Computed values

Ba2Zr7O16 in R-3
functional: HSE06
calculated E$_{g}$ (direct): 5.67 eV

CuIn$_{2}$Se$_{3}$Cl in Cm, No. 8
functional: HSE06+D3
calculated E$_{g}$ (direct): 1.30 eV
bandgap calculated with spin–orbit coupling (SOC): 1.26 eV
mass per unit volume: 5.16 g/cc
E$_{hull}$ (compound itself excluded from the hull): 52 meV/atom

Hg$_{3}$V$_{2}$O$_{6}$ in P$\bar{1}$, No. 2
functional: HSEsol
calculated E$_{g}$ (direct): 2.31 eV
mass per unit volume: 7.68 g/cc
E$_{hull}$ (compound itself excluded from the hull): 11 meV/atom

verbeekite (PdSe$_{2}$)
functional: HSE06
calculated E$_{g}$ (direct): 0.75 eV